When PaOs<sub>2</sub> (space group P6<sub>3</sub>/mmc, hexagonal) is calculated with DFT-r2SCAN, the v<sub>F</sub> is 3.30 10⁵ m/s. We ran DFT-r2SCAN on Ti<sub>4</sub>Pd<sub>5</sub>Sb<sub>5</sub> (space group I-4, tetragonal) and found that its v<sub>F</sub> is 1.55 10⁵ m/s. We ran DFT-r2SCAN on La<sub>5</sub>Rh<sub>3</sub> (space group P4/ncc, tetragonal) and found that its v<sub>F</sub> is 2.09 10⁵ m/s. When Ho<sub>2</sub>Ir (space group Pnma, orthorhombic) is calculated with DFT-r2SCAN, the v<sub>F</sub> is 2.82 10⁵ m/s. We ran DFT-r2SCAN on Pa<sub>3</sub>Ru<sub>2</sub>RhSn<sub>3</sub> (space group P-62m, hexagonal) and found that its v<sub>F</sub> is 1.74 10⁵ m/s. When La2Rh3Al9 (space group Cmcm) is calculated with DFT-r2SCAN, the v<sub>F</sub> is 3.52 10⁵ m/s. We ran DFT-r2SCAN on Ni3Ga4 (space group Ia-3d) and found that its v<sub>F</sub> is 3.78 10⁵ m/s. When HoRuGe (space group Pnma) is calculated with DFT-r2SCAN, the v<sub>F</sub> is 2.85 10⁵ m/s.